Computed values

## Sr3SiCl2 (010) surface (Immm), 13.2-Å-thick slab
TM results
remark: doubtful: it includes the strain energy of another functional's geometry
surface formation energy: 0.27 J/m2